Calculations on gaseous SiF2(OSiMe3) (name: difluoro(trimethylsiloxo)silicon) with ωB97M-V//ωB97X-D3(BJ) yield a change in the cation's energy on relaxing from the neutral's geometry (the cation is rearranged) of -3.29 eV and a change in the anion's energy on relaxing from the neutral's geometry of -0.96 eV.
With ωB97M-V//ωB97X-D3(BJ), we obtain for gaseous GaHFCl (name: chlorofluorohydridogallium) a change in the cation's energy on relaxing from the neutral's geometry of -0.55 eV.
With ωB97M-V//ωB97X-D3(BJ), we obtain for gaseous TaCpCl4 (name: tetrachloro(cyclopentadienyl)tantalum) a change in the cation's energy on relaxing from the neutral's geometry of -0.79 eV and a change in the anion's energy on relaxing from the neutral's geometry of -0.23 eV.
With ωB97M-V//ωB97X-D3(BJ), we obtain for gaseous InH2(OEt) (name: ethoxodihydridoindium) a change in the cation's energy on relaxing from the neutral's geometry of -0.78 eV and a change in the anion's energy on relaxing from the neutral's geometry of -0.57 eV.
With ωB97M-V//ωB97X-D3(BJ), we obtain for gaseous SnEt (name: ethyltin) a change in the cation's energy on relaxing from the neutral's geometry of -0.04 eV and a change in the anion's energy on relaxing from the neutral's geometry of -0.04 eV.
Calculations on gaseous Mn(CO)2 (name: dicarbonylmanganese) with ωB97M-V//ωB97X-D3(BJ) yield a change in the cation's energy on relaxing from the neutral's geometry of -0.45 eV.
With ωB97M-V//ωB97X-D3(BJ), we obtain for gaseous MoO2Cl(NH2) (name: amidochlorodioxomolybdenum) a change in the cation's energy on relaxing from the neutral's geometry of -0.55 eV.
Calculations on gaseous Ir(Me-amd)2 (name: bis(N,N'-dimethylacetamidinato)iridium) with ωB97M-V//ωB97X-D3(BJ) (remark: a ground state's spin is unsure) yield a change in the cation's energy on relaxing from the neutral's geometry of -0.19 eV.